We ran PET-OMat-S (machine-learned potential) on Ti3VSi4 [Pmmm, orthorhombic] (remark: without LO-TO splitting) and found that its highest Γ-point phonon frequency is 397 cm^-1.
We ran PBE+D3(BJ) on Al5P4As [Imm2] (-1% uniaxial strain along [100]) (remark: doubtful) and found that its electron band mass is 0.33 mₑ.